DFT results

According to GGA-PBEsol, a (110) thin film of CuPd₂V (about 8 Å thick, with Ni for the outermost Cu) has an avg. NN distance rNN of 2.574 Å, a vertical distance between the top and bottom atoms of 5.747 Å and a substituent–host NN distance in the slab of 2.536 Å.
According to SevenNet-0 (machine-learned potential), Cr₅Pd₂V in P-4m2, No. 115 has an average volume per atom of 12.9 Å³/atom.
At the r²SCAN level, a neutral Bi vacancy (site 2 of 2) in RuAgBi2O6 in R3 (30-atom cell) shows an average nearest-neighbor outward relaxation at the defect site of 0.177 Å and a largest host-atom relaxation distance of 0.294 Å.
At the PET-OMat-S (machine-learned potential) level, LaPt₂Zn₄ in P4₂/mnm, No. 136 shows a single-crystal elastic constant C44 of 22.06 GPa, a νH of 0.393, a polycrystalline P-wave velocity of 3.500 km/s, a transverse sound velocity vt of the polycrystalline aggregate of 1.470 km/s and a Debye temperature from elastic wave velocities of 188.3 K.